First-principles data

MACE-MPA-0 (machine-learned potential) run on TiSi2C3 (space group P3m1), Ga substituting for Ti, 1 in 9 finished: substitution energy = 1.2 eV